DFT results

## β-ZrF4(100) with one extra ZrF4 unit, reaction Zr* + F* + HCOOH(g) → Zr(HCOO)* + HF(g) at the added Zr atom (originally bonded to 6 F), 1.54 nm² supercell
ωB97M-V//r2SCAN+rVV10 results
remark: not checked against measurements
reaction energy of the ligand's uptake: -0.47 eV

## fluorinated m-ZrO2(-111) with 18.0 F/nm², reaction ZrH3* + F* + H2(g) → ZrH4* + HF(g) at a top Zr atom (originally bonded to 6 F; already out on the surface, 6.4 Å from its lattice site), reconstructed surface, 1.33 nm² cell
r2SCAN+rVV10 results
remark: not checked against measurements; includes a rearrangement of the surface; the surface has many rebuilt forms, and lower ones may exist; the surface is metastable, as it has a lower form
reaction energy of the ligand's uptake: 2.13 eV

## hexacoordinate site on the (01-12) face of GaF3, reaction Ga* + F* + H(Me2amd)(g) → Ga(Me2amd)* + HF(g) (Me2amd = N,N'-dimethylacetamidinate) at a top Ga atom (originally bonded to 6 F), 2.01 nm² supercell
HSE06-D3(BJ)//r2SCAN+rVV10 results
remark: not checked against measurements
reaction energy of the ligand's uptake: -1.48 eV

## (100) ScF3 at the fivefold site, reaction Sc* + F* + H2O(g) → Sc(OH)* + HF(g) at a top Sc atom (originally bonded to 5 F), 1.62 nm² supercell
rev-vdW-DF2//r2SCAN+rVV10 results
remark: not checked against measurements; includes a rearrangement of the surface
reaction energy of the ligand's uptake: 0.47 eV

## SnF4(001), reaction Sn* + en(g) → Sn(en)* (en = ethylenediamine) at a top Sn atom (originally bonded to 6 F), 1.65 nm² supercell
ωB97M-V//r2SCAN+rVV10 results
remark: not checked against measurements
reaction energy of the ligand's uptake: -2.59 eV

## 6-fold site of α-AlF3(01-12), reaction Al(OiPr)* + F* + iPrOH(g) → Al(OiPr)2* + HF(g) at a top Al atom (originally bonded to 6 F), 1.92 nm² supercell
rev-vdW-DF2//r2SCAN+rVV10 results
remark: not checked against measurements; a state may be metastable
reaction energy of the ligand's uptake: 0.45 eV

## HfF4(100) with an extra HfF4 formula unit, reaction HfI3* + F* + SiI4(g) → HfI4* + SiFI3(g) at the added Hf atom (originally bonded to 6 F), 1.52 nm² supercell
ωB97M-V//r2SCAN+rVV10 results
remark: not checked against measurements
reaction energy of the ligand's uptake: 0.27 eV